Calculations on Nb₆MoPd (space group I4/mmm) (-1% biaxial strain in the (110) plane) with MACE-MPA-0 (machine-learned potential) yield a strain energy of 3.157 meV atom⁻¹ and a ⟨σ_∥⟩ (tension positive) of -2.931 GPa.
Calculations on PbMgSn₃Se₂Te₃ (space group Amm2) (-1% biaxial strain in the (001) plane) with r2SCAN (remark: doubtful) yield a strain energy of 2.487 meV atom⁻¹.
With PET-MAD-S 1.6 (machine-learned potential), we obtain for AuCu I (+1.6% uniaxial strain along [110]) a strain energy of 0.488 meV atom⁻¹ and a uniaxial stress (tension positive) of 0.617 GPa.
Calculations on Ni₃In₄Sn (space group P4mm) (+1.5% uniaxial strain along [110]) with r2SCAN yield a strain energy of 1.113 meV atom⁻¹ and a uniaxial stress (tension positive) of 1.179 GPa.